First-principles data

Task: estimate the RPBE//r2SCAN+rVV10 result for the reaction GeH2* → GeH* + H* (decomposition of an adsorbed fragment; the group's H moves to a surface Si atom that is two bonds from its site) bridging the two atoms of one dimer (Si and Si) on (001)-(2×1) surface of Si, clean away from the reaction site (2.36 nm² cell) (remark: not checked against measurements; the path was followed in a higher electronic state).
Answer: reaction energy -0.28 eV

Q: What does r²SCAN give for Se substituting for O (Se_O) in indium gallium zinc oxide (InGaZnO₄) [P2/m] (with its cations ordered, on the O site with 1 Ga + 3 In neighbours at a mean 2.15 Å, net spin 0 μB at charge +4 and 1 μB at charge +3) (remark: it has rearranged away from the named sites; one charge is never the lowest (negative U); an unsure charge correction; such values missed their lab check)?
A: The effective phonon energy (charge +4, along the +4/+3 configuration coordinate) is 31 meV and the effective phonon energy (charge +3, along the +4/+3 configuration coordinate) is 16 meV.

Q: What does transition-state theory on rev-vdW-DF2//r2SCAN+rVV10 give for the reaction N-H* + Ta(NtBu)(NMe2)3 → N-Ta(NHtBu)(NMe2)3* (Ta(NtBu)(NMe2)3 = (tert-butylimido)tris(dimethylamido)tantalum) on amorphous Si₃N₄ with surface densities of 4.3 NH₂ and 4.3 NH per nm² (1.16 nm² cell, gas at 10 Pa) (remark: this method missed its lab check on sticking probabilities; crowded by its periodic images; its edge-sharing tetrahedra may be unusually reactive; one patch of a glass that a learned potential made; the slab has a lower form; with estimated vibrations)?
A: The log10 of the rate constant of the reaction from the adsorbed state in s⁻¹ (250 °C) is 5.6.

Task: estimate the DD-r2SCAN result for a Ga monovacancy (V_Ga) in gallium mononitride (GaN) (net spin 0 μB at charge +1 and 1 μB at charge 0, in a metastable form at charge 0) (remark: the spin is unsure; may be a broken-symmetry spin state; such barriers missed their lab check, and real ones can be far lower).
Answer: Marcus capture barrier (hole capture at charge 0) 0.09 eV

Q: What does r2SCAN+rVV10 give for HfO₂:Yb (Pca2₁, 6.25% cation-site substitution, 1.56% of O sites vacant for charge balance) (stress-free, one quasi-random Hf30Yb2O63 cell, single domain, axis 1 the long one and 3 along the polarization as counted from fluorite) (remark: not checked against measurements)?
A: The elastic constant C44 is 92 GPa, the elastic constant C55 is 88 GPa and the elastic constant C66 is 127 GPa.

Task: estimate the RPBE//rev-vdW-DF2 result for O2 adsorbed on Ir(111) (remark: the same calculation in rev-vdW-DF2 missed its lab check on binding energies).
Answer: harmonic free energy of adsorption at 10 Pa (200 °C) 0.36 eV, harmonic free energy of adsorption at 10 Pa (300 °C) 0.61 eV and harmonic free energy of adsorption at 10 Pa (400 °C) 0.86 eV

Task: estimate the LAK on r2SCAN geometries result for an O atom (bonded to 1 In, 1 Ga and 1 Zn at 1.80 to 2.11 Å) in In-Ga-Zn oxide (amorphous, 1:3:2 metal atomic ratio) (defect-free, quenched sample 3) (remark: such values missed their lab check; a learned potential made the glass).
Answer: quadrupole coupling C_Q of ¹⁷O 4.78 MHz

Task: estimate the ωB97M(2)//PBE0-D3(BJ) result for the gas-phase reaction Ti(CH2Ph)(NMe2)3 → Ti(NMe2)3 + CH2Ph.
Answer: bond dissociation enthalpy at 298 K 254.5 kJ/mol

Task: estimate the HSE06 on r2SCAN geometries result for a Zn atom (bonded to 4 O; 3.54 Å from the defect) at interstitial H (charge -1; as H on metal; nearest metals Zn at 1.7 Å, In at 1.8 Å, In at 2.7 Å, Zn at 3.3 Å and In at 3.4 Å) in amorphous In-Ga-Zn oxide (In:Ga:Zn = 1:3:6) (remark: such values missed their lab check; a learned potential made the glass; usually not the lowest form at this charge).
Answer: quadrupole coupling C_Q of ⁶⁷Zn -12.7 MHz

Q: What does PBE0-D3(BJ)//ωB97X-D3(BJ) give for the ZrF⁺ + H + 2e⁻ channel in electron ionization of gaseous ZrHF (remark: not checked against measurements)?
A: The thermochemical threshold energy at 0 K is 9.68 eV.

Task: estimate the PBEsol ΔSCF on r2SCAN+rVV10 geometries result for an N atom (bonded to 2 C and Si, and to Si of the surface) of intact adsorbed SiMe2(NMe2)2 on dehydrated amorphous SiO₂ with strained, exposed Si sites and 1.4 free OH/nm² (coverage 0.69 per nm²) (remark: its lab check passed, but had no case like this; one small patch, and a learned potential made the glass; the surface is metastable, as it has a lower form).
Answer: core-level N 1s binding energy (from the vacuum level of the adsorbate-free surface, calibrated to one measured line) 406.13 eV

Task: estimate the r2SCAN+rVV10 result for the reaction Hf(OtBu)4 → Hf(OtBu)3* + OtBu* (Hf(OtBu)4 = tetrakis(tert-butoxo)hafnium) on bare Mo(110) (1.54 nm² cell) (remark: this method missed its lab check on barriers).
Answer: activation barrier (from the adsorbed state) 0.44 eV and transition-state energy (relative to the separated reactants) -2.79 eV

Task: estimate the DD-RSH-CAM result for Zr on Sc's site in cubic Sc2O3 [Ia-3] (on the 8a site with 6 O neighbours at a mean 2.12 Å) (remark: this method missed its lab check on levels).
Answer: zero phonon line (hole capture at charge 0) 5.97 eV, relaxation energy (hole capture at charge 0) 1.14 eV, mean phonon energy (hole capture at charge 0) 69 meV, lower bound on the Huang Rhys factor (hole capture at charge 0) 16.5, classical barrier to nonradiative capture (hole capture at charge 0) 5.14 eV and emission peak if radiative (hole capture at charge 0) 4.83 eV

Task: estimate the ωB97M-V//r2SCAN+rVV10 result for atomic F adsorbed on Ge(110), with one H on each top Ge atom (coverage 0.74 per nm², reacted: HF (with H from the surface, unbound)) (remark: not checked against measurements; other products may be lower).
Answer: reactive adsorption energy from the gas (negative if exothermic) -2.83 eV

Q: What does HSE06 (relaxed in HSE06) give for N_O in amorphous In-Zn oxide (In:Zn = 2:1) (at an O site originally bonded to In at 2.09 Å, In at 2.09 Å, In at 2.12 Å) (remark: a learned potential made the glass; not checked against measurements, and a related check on crystals missed; one site in one model; includes a lasting rearrangement of the glass)?
A: The effective correlation energy U is -0.30 eV.

Q: What does HSE06 on r2SCAN geometries give for an O atom (neighbours In at 2.05 Å (which has 5 O), In at 2.15 Å (5 O), In at 2.16 Å (6 O); 3.01 Å from the defect) at an O vacancy (charge +1; the missing O was bonded to 2 In and 1 Ga; nearest metals In at 1.8 Å, In at 2.1 Å, Ga at 2.3 Å, In at 3.0 Å and Ga at 3.4 Å) in In-Ga-Zn oxide (amorphous, 3:2:1 metal atomic ratio) (remark: a learned potential made the glass; it may ionize in a larger cell; this form is never the stable one in HSE06)?
A: The net s spin on the atom (in its PAW sphere) is 0.006 electrons and the net p spin on the atom (in its PAW sphere) is 0.027 electrons.

Task: estimate the r2SCAN with HSE06 band edges result for Ag at an interstitial site (Agᵢ) in m-hafnium(IV) oxide (remark: a further charge may be stable; a lower state may be missing; the carriers may be the host's own).
Answer: highest stable charge 3 e and lowest stable charge -1 e

Q: What does optB88-vdW//rev-vdW-DF2 give for the NH(a) → H(a) + N(a) dissociation step on the Ru(10-11) facet (remark: the same calculation in rev-vdW-DF2 missed its lab check)?
A: The activation barrier from the adsorbed reactant is 1.25 eV.

Q: What does r2SCAN+rVV10 give for the reaction Zr* + 4 F* + 2 C2H6(g) → Zr vacancy + ZrF2(C2H5)2(g) + 2 HF(g) at a top Zr atom (originally bonded to 6 F) on beta-ZrF₄ (100) (1.54 nm² cell) (remark: this method missed its lab check on which materials etch)?
A: The overall reaction energy per atom removed is 8.42 eV.

Q: What does HSE06-D3//r2SCAN+rVV10 give for trisilylamine adsorbed on bare β-Ga2O3(010) (coverage 0.73 per nm², reacted: split into Si3NH8 (on Ga and O) and H (on Ga), 1 Si-H bond opened) (remark: not checked against measurements; the surface is metastable, as it has a lower form; other products may be lower)?
A: The reactive adsorption energy from the gas (negative if exothermic) is -3.79 eV.

Q: What does r2SCAN+rVV10 give for La-doped layered hexagonal GaN (33.3% of cation sites, layers held flat) (clamped to the wurtzite phase's (0001) plane at +3% biaxial strain, one quasi-random Ga32La16N48 cell)?
A: The effective coordination number of Ga is 3.4, the mean bond length of Ga is 1.937 Å, the effective coordination number of La is 4.1, the mean bond length of La is 2.382 Å, the effective coordination number of N is 2.6 and the mean bond length of N is 1.957 Å.

Task: estimate the r2SCAN+rVV10 result for tetragonal (P42/nmc) Hf₀.₅Zr₀.₅O₂:Er with Er at a cation-site fraction of 12.5% and compensating V_O at an O-site fraction of 3.12% (stress-free, one quasi-random Hf14Zr14Er4O62 cell) (remark: not checked against measurements).
Answer: Hill bulk modulus 202 GPa and Hill shear modulus 58 GPa

Task: estimate the LAK with a full core hole on r2SCAN geometries result for an O atom (neighbours Ga at 1.89 Å (which has 4 O), Zn at 1.97 Å (4 O), Zn at 2.06 Å (4 O), In at 2.15 Å (5 O)) in In-Ga-Zn oxide (amorphous, 1:2:1 metal atomic ratio) (defect-free, quenched sample 2, 1 eV broadening, energy scale calibrated to ZnO's measured peak) (remark: not checked against measurements; a learned potential made the glass).
Answer: peak cross-section of the O K-edge absorption (1st of 2 peaks) 1.04 Mb and peak cross-section of the O K-edge absorption (2nd of 2 peaks) 0.98 Mb

Q: What does harmonic transition-state theory on optB88-vdW//rev-vdW-DF2 give for SiN(CH₃)₂* dissociation to N(CH₃)₂* + Si* on Ni-terminated δ-Ni₂Si(100) (cell axes ordered b < a < c) (remark: the same calculation in rev-vdW-DF2 missed its lab check on barriers; the surface itself rearranges)?
A: The log10 of the backward rate constant in s⁻¹ (300 °C, per site at unit coverages) is 6.9.